MnSnO4 (No. 109) was studied in r2SCAN+U, where its modulus of the Mn atomic spin moment with SO coupling equals 2.61 Bohr magnetons.